Computed values

1. Hf₂MnPd in P4/mmm, tetragonal: r2SCAN nearest-neighbour bond length d(Hf–Mn) 2.73 angstrom, nearest-neighbour bond length d(Hf–Pd) 2.86 angstrom
2. Rb4Ce3ScSe8 in R-3m: r2SCAN+rVV10 nearest-neighbour bond length d(Sc–Se) 2.80 angstrom, nearest-neighbour bond length d(Ce–Se) 2.97 angstrom, nearest-neighbour bond length d(Rb–Se) 3.39 angstrom
3. Cu3Ga4Se8 in P-4: r2SCAN nearest-neighbour bond length d(Cu–Se) 2.39 angstrom, nearest-neighbour bond length d(Ga–Se) 2.39 angstrom
4. Cs₃Mn₂Br₈ in R3̄m, rhombohedral: r2SCAN+U+rVV10 nearest-neighbour bond length d(Mn–Br) 2.45 angstrom, nearest-neighbour bond length d(Cs–Br) 3.50 angstrom
5. Gd₄Fe₄O₁₁ in P1, triclinic: r2SCAN+U nearest-neighbour bond length d(Fe–O) 1.96 angstrom, nearest-neighbour bond length d(Gd–O) 2.19 angstrom
6. Sc2HfCu4Si4 in Immm: r2SCAN nearest-neighbour bond length d(Cu–Si) 2.34 angstrom, nearest-neighbour bond length d(Hf–Si) 2.78 angstrom, nearest-neighbour bond length d(Sc–Si) 2.83 angstrom
7. Hf3Bi2Te2 in C2/m: r2SCAN+rVV10 nearest-neighbour bond length d(Hf–Te) 2.86 angstrom, nearest-neighbour bond length d(Hf–Bi) 2.95 angstrom
8. Y₂RhIn in P4/mmm, tetragonal: r2SCAN nearest-neighbour bond length d(Y–Rh) 2.96 angstrom, nearest-neighbour bond length d(Y–In) 3.31 angstrom
9. C₁₇H₁₆O₃ in Pc, monoclinic: r2SCAN+rVV10 nearest-neighbour bond length d(C–H) 1.08 angstrom, nearest-neighbour bond length d(C–O) 1.36 angstrom, dNN(C–C) 1.38 angstrom
10. C8H6O2N2S4 in P-1: r2SCAN+rVV10 nearest-neighbour bond length d(C–H) 1.09 angstrom, nearest-neighbour bond length d(C–O) 1.22 angstrom, dNN(C–C) 1.35 angstrom, nearest-neighbour bond length d(C–N) 1.36 angstrom, nearest-neighbour bond length d(C–S) 1.64 angstrom
11. Hf₃Pt₁₂Ga in P4/mmm, tetragonal: r2SCAN nearest-neighbour bond length d(Hf–Pt) 2.79 angstrom, nearest-neighbour bond length d(Pt–Ga) 2.79 angstrom, dNN(Pt–Pt) 2.79 angstrom
12. Zr₃Co₃Zn in Cmcm, orthorhombic: r2SCAN dNN(Co–Co) 2.34 angstrom, nearest-neighbour bond length d(Co–Zn) 2.46 angstrom, nearest-neighbour bond length d(Zr–Co) 2.46 angstrom